Simulation summary

r²SCAN gives a (101)-oriented surface of cotunnite HfO₂ a surface energy per unit area of 1.42 J m-2. r²SCAN gives a (101̄1)-oriented surface of rhombohedral Zn₉Cu₆Mg₂Ca₂ [R3̄m] a surface energy per unit area of 1.12 J m-2. r²SCAN+rVV10 gives the (010) surface of NaInSb4 [F222] a surface energy per unit area of 0.30 J m-2. r²SCAN predicts that tetragonal Bi₂Sr₄O [I4/mmm] has a V/N of 31.6 Å3/atom. r²SCAN gives orthorhombic In₂CdSiO₆ [Cmc2₁] a V/N of 12.2 Å3/atom. r²SCAN gives monoclinic GaScO₃ [C2/m] an E_f of -2.97 eV atom⁻¹. Boltzmann equation in PET-OMat, on a structure that the potential relaxed and DFT didn't gives monoclinic PbIn₃Ni₄TiZr₂HfLi₃ [Cm] (temperature: 300) a κ_C/(κ_P + κ_C) at 300 K (phonon BTE, ML potential) of 3.60 %, a four-phonon scattering rate normalized to the total rate for heat-carrying phonons at 300 K (BTE with MLP force constants) of 4.1 %, a mean free path above which phonons carry half of the heat at 300 K (Boltzmann transport, machine-learned potential) of 48.0 nm, a κ_ph(300 K) along a from Boltzmann transport with a machine-learned force field of 3.77 W/(m K), a κ_lat along the b axis at 300 K from the phonon Boltzmann equation with a machine-learned potential of 3.85 W/(m K) and a MLIP-based BTE lattice thermal conductivity along c at 300 K of 4.00 W/(m K). r²SCAN with the coupling to phonons predicts that cubic RhScLiH₆ [F4̄3m] (spin-orbit: if heavy) has a Sommerfeld constant from r2SCAN with any spin-orbit coupling correction included of 5.58 mJ/(mol K²). r²SCAN gives trigonal Al₃CuCo [P3̄m1] a magnetic moment of 0.00 μB/atom. r²SCAN gives trigonal BeZnTe₂ [P3m1] a density of 5.34 g/cc, a formation energy with respect to competing phases of 29 meV atom⁻¹ and a cohesive energy E_c of 2.94 eV atom⁻¹. r²SCAN+U gives trigonal Ta₂Ni₄O₉ [P3̄c1] a calculated smallest direct gap of 3.67 eV. PBEsol predicts that a (213)-oriented surface of tetragonal Bi₂La₄Sb [I4̄2d] has a surface energy per unit area of 0.91 J m-2. r²SCAN+rVV10 predicts that a (041)-oriented surface of orthorhombic Cu₃Na₂Se₃ [Cmcm] (remark: perhaps lowered by a distortion) has a surface energy per unit area of 0.29 J m-2. r²SCAN+U predicts that triclinic Tm₂CuS₂O₁₄Te₂ [P1̄] has a density of 5.74 g/cc and a formation energy with respect to competing phases of -8 meV atom⁻¹. r²SCAN gives trigonal Sc₂O₂S [P3̄m1] a bulk modulus B of 149 GPa. r²SCAN gives hexagonal Pt₉Rb₁₀S₁₄ [P6₃/mmc] a V/N of 27.4 Å3/atom. r²SCAN predicts that tetragonal IrV₆Si [P4̄m2] has a density of 8.32 g/cc, a formation energy with respect to competing phases of 4 meV atom⁻¹, a cohesive energy E_c of 5.51 eV atom⁻¹ and a DOS at E_F of 0.88 per eV per atom. r²SCAN gives Heusler AlCu₂Sc (spin-orbit: if heavy) a phonon-limited resistivity at 300 K along the most conductive direction (r2SCAN, with any spin-orbit correction) of 13.41 micro-ohm cm, a r2SCAN electrical resistivity anisotropy ratio (max/min, including any SOC correction) of 1.00, a ρ_ph(77 K) from Ziman's formula (r2SCAN, with any SOC correction) of 2.16 micro-ohm cm, a phonon-limited TCR at 300 K (r2SCAN, including any SOC correction) of 0.366 % per K, an electron transport relaxation time τ_tr at 300 K (Drude model, r2SCAN, incl. any SOC correction) of 13.7 fs and a bare plasma frequency from the r2SCAN functional, after any correction for spin-orbit effects of 5.16 eV. r²SCAN gives Ti4Be2C5 [P-3m1] a ρ(300 K) of 12.2 micro-ohm cm. Boltzmann equation in r²SCAN gives antiperovskite K₃OI (temperature: 300) an average lattice thermal conductivity at 300 K from the Boltzmann transport equation with r2SCAN of 0.86 W/(m K), a 300 K lattice thermal conductivity (LTC) in the lowest-κ direction from r2SCAN Boltzmann transport calculations of 0.86 W/(m K), a κ_L anisotropy (max/min) at 300 K from the r²SCAN phonon BTE of 1.00, an average relative linewidth ⟨Γ/ω⟩ at 300 K from the r2SCAN phonon Boltzmann equation of 6.20 % and a relative coherence contribution to the lattice thermal conductivity at 300 K (BTE, r2SCAN) of 14.00 %. G0W0@r²SCAN gives calcite-type AlBO₃ (gap: G0W0) a calculated lowest direct QP bandgap (G0W0, before subtracting the exciton binding energy) of 9.58 eV. r²SCANh, of the electrons alone, at long wavelengths predicts that CaSn3S4 [R3] has a Δn of 0.107 and an index of refraction (n) of 3.087. r²SCAN predicts that orthorhombic MgLa₂O₄ [Pbcm] has a V/N of 14.4 Å3/atom. r²SCAN predicts that a (011)-oriented surface of orthorhombic Ga₃Fe₁₃ [Amm2] has a surface energy per unit area of 2.06 J m-2.